Task: estimate the RPBE result for C migration by the interstitial mechanism in hcp Co in P63/mmc (path: the lowest for long-range travel within one plane).
Answer: diffusion barrier 1.30 eV

Task: estimate the scalar-relativistic r2SCAN result for an isolated pair of neutral Al and Cr atoms (lowest electronic state found, positive if the Cr end is positive).
Answer: dipole moment at R = 1.6 Å 3.03 D, dipole moment at R = 1.8 Å 1.20 D, dipole moment at R = 2 Å 1.59 D, dipole moment at R = 2.2 Å 1.87 D and dipole moment at R = 2.4 Å 1.33 D

Q: What does LAK + defect scattering theory give for off-center O on Si's site in CaSi in Cmcm (remark: not checked against measurements; a host atom left its site as it relaxed)?
A: The Δρ_0,avg/c in the dilute limit is 84.1 μΩ cm per at.%.

Q: What does ωB97M-V/SMD//B3LYP-D4 give for the first intermediate (INT1) of the In(OH)F(H₂O)-NHIn(OH)₂(H₂O) + HF₂⁻ reaction in water (In–N bond cleavage, cluster model of InN) (3 further explicit waters, etchant at 1 mol/L, a path on which the metal first binds the new group; at this point: with the bond whole and a new group other than water on the metal)?
A: The Wiberg bond index of the In–N bond to the leaving group is 0.41, the IAO charge on the central In atom is 1.56 e and the intrinsic atomic orbital (IAO) charge of the departing nitrogen is -1.01 e.

Task: estimate the ωB97M-V with measured sublimation enthalpies and rev-vdW-DF2's formation energy of the solid result for IrSi(s) formation via IrF₆(g) + 4/5 Si₂H₆(g) → IrSi(s) + 3/5 SiHF₃(g) + 21/5 HF(g) (remark: this method missed its lab check).
Answer: enthalpy change of the reaction at 298 K -11.54 eV

Task: estimate the r2SCAN meta-GGA result for boron-doped SiGe (F-43m) with a dopant concentration of 8.7×10²⁰ atoms/cm³ (3.7% of the silicon replaced) (chemically ordered alloy, periodic neutral impurities, r2SCAN lattice of the undoped host, spin-orbit coupling neglected) (remark: the same calculation in HSE06 missed its lab check).
Answer: theoretical carrier-induced bandgap shift at matched hole density (undoped host, uniform neutralising background) 0.019 eV, Drude effective mass of the pure host with as many valence-band holes on a homogeneous negative background 0.326 m_0 and unscreened intraband plasma energy ħω_p of the undoped host cell charged with an equal number of holes in jellium 1.92 eV

Task: estimate the one-shot HSE06 on r2SCAN+rVV10 orbitals and geometries result for a freestanding Hf₀.₅Zr₀.₅O₂ membrane with (001) faces and 5 cation layers, derived from the centrosymmetric Pbcn polymorph (orientation given in the axes of a 5.0 × 5.7 × 5.2 Å cell, Hf planes alternating with Zr planes, both faces clean) (remark: not checked against measurements).
Answer: E_surf (mean of both faces) 1.59 J/m², energy with respect to the bulk monoclinic (P21/c) phase 643.7 meV per cation and energy of the parent bulk crystal relative to the bulk monoclinic (P21/c) phase 82.6 meV per cation

Task: estimate the r2SCAN meta-GGA result for a substitutional Se impurity at the O site in baddeleyite-type HfO₂ (minimum-energy configuration at every charge state) (remark: the supercell may bias an open shell's anisotropy; not checked against measurements).
Answer: P_min (q = -1, E_F at VBM), lowest principal value of the elastic dipole tensor P_ij (P > 0 for expansion) 3.7 eV, P_2 (principal elastic dipole components ordered P_1 ≤ P_2 ≤ P_3, positive = expansive), q = -1, E_F = E_VBM 14.2 eV and largest principal value of the elastic dipole tensor in charge state -1 with the Fermi level at the VBM (positive for lattice expansion) 27.9 eV

Task: estimate the transition-state theory on optB88-vdW//r2SCAN+rVV10 result for the reaction HfCp(NMe2)3 → Hf(C5H5)(NMe2)2* + NMe2* (HfCp(NMe2)3 = (cyclopentadienyl)tris(dimethylamido)hafnium) at a full inhibitor layer of 1-hexyne (bound by BuCCH → C6H9* + ½ H2; 5.4 per nm²), less one molecule per cell, on bare tungsten(110) (1.48 nm² supercell, gas pressure 10 Pa) (remark: not checked against measurements; from a constrained structure, not a true saddle; the final products' energy is unknown; with estimated vibrations).
Answer: log10(r_net / s⁻¹) per site at 150 °C, competing reactions neglected -69.8, log10(r_net / s⁻¹) per site at 250 °C, competing reactions neglected -57.9 and log10(r_net / s⁻¹) per site at 350 °C, competing reactions neglected -49.7

Q: What does r2SCAN+rVV10 give for the reaction O-SiH2I* + H2O → O-SiH2(OH)* + HI (co-reactant's ligand exchange; following O-H* + SiH2I2 → O-SiH2I* + HI; the grafted Si is bonded to one O of the surface) on silanol-terminated SiO₂(101) in the α-cristobalite structure, α_OH = 4.9 OH/nm² (single silanols only) (1.63 nm² supercell) (remark: the saddle covers only part of the step)?
A: The ZPE correction to the activation barrier, relative to the adsorbed state is 0.01 eV and the ZPE(TS) − ZPE(separated reactants) is 0.13 eV.

Task: estimate the r2SCAN+rVV10//rev-vdW-DF2 result for the loss of one H atom from adsorbed CH₂C(C)NCHC to the Ni(111) surface, leaving CHC(C)NCHC* and H* (remark: not checked against measurements).
Answer: surface reaction energy ΔE, each adsorbate in its own cell 0.18 eV

Task: estimate the r2SCAN + harmonic transition-state theory result for regular O atom near the a-Al₂O₃/a-InGaZn₄O₇ interface (0.2 Å into the amorphous Al2O3 from interface 1, total charge +1, reaction: O-H → H on another O, sought towards the channel's middle) (remark: one path at one site in one model; the reactants have a lower arrangement; only H's modes are counted; no tunnelling; not checked against measurements).
Answer: deuterium kinetic isotope effect (k_H/k_D) on the forward rate constant at 125 °C 3.8 and deuterium kinetic isotope effect (k_H/k_D) on the forward rate constant at 400 °C 2.4

Q: What does HSE06 on r2SCAN geometries give for an In atom (bonded to 6 O at 2.12 to 2.30 Å) in InGaZnO₄ (amorphous, quench rate = 3 K/ps) (defect-free, melt-quenched sample 5) (remark: such values missed their lab check, which had only other elements; a learned potential made the glass)?
A: The ¹¹⁵In NQCC (C_Q) is 117 MHz.

Task: estimate the LAK on r2SCAN geometries result for an O atom (neighbours Ga at 1.81 Å (which has 4 O), In at 2.12 Å (5 O), In at 2.16 Å (5 O); 3.39 Å from the defect) at an O vacancy (charge 0; the missing O was bonded to 4 In; nearest metals In at 1.9 Å, In at 2.1 Å, In at 2.3 Å, In at 3.0 Å and Ga at 3.2 Å) in amorphous In-Ga oxide (In:Ga = 3:1) (remark: such values missed their lab check; a learned potential made the glass; it may ionize in a larger cell).
Answer: C_Q (e²qQ/h) of ¹⁷O 4.85 MHz and asymmetry parameter η of the electric field gradient tensor 0.26

Q: What does r2SCAN-D4/SMD//B3LYP-D4 give for the aqueous cleavage of the Sn-O bond of Sn(OH)3-OIn(OH)2(H2O) (a cluster model of an oxide of In, Ga, Zn or Sn, such as IGZO or ITO) by oxalic acid (explicit solvation by 3 further H2O, 1 mol dm⁻³ etchant, mechanism in which the metal first coordinates the new ligand) (remark: this method missed its lab check; includes the metal's uptake of water; the metal may hold too few waters; forms with a further bridge, which can be much lower, were left out)?
A: The free energy of the pre-reaction complex with respect to the isolated reactants at 25 °C is -32.5 kJ/mol, the relative Gibbs energy ΔG of the intermediate (bond uncleaved, incoming non-water group bound to the metal, 25 °C, separated reactants as zero) is -79.5 kJ/mol, the ΔG‡(TS2) with respect to the separated reactants for Sn–O bond scission at 25 °C is -12.2 kJ/mol and the free energy of the product complex with respect to the isolated reactants at 25 °C is -29.6 kJ/mol.

Q: What does r2SCAN+rVV10 give for the reaction Ru(EtCp)2 → Ru(EtCp)* + EtCp* (Ru(EtCp)2 = bis(ethylcyclopentadienyl)ruthenium) at a full inhibitor layer of hexanethiol (bound by HexSH → C6H13S* + ½ H2; 6.1 per nm²) on bare Cu(111) (1.48 nm² cell) (remark: not checked against measurements; from a constrained structure, not a true saddle; the inhibitors move aside, over an unknown barrier)?
A: The transition-state energy relative to the separated reactants is 11.17 eV, the E_a from the adsorbed state is 11.63 eV and the ΔE_TS = E_TS(with inhibitor) − E_TS(without inhibitor), best site on each surface is 11.30 eV.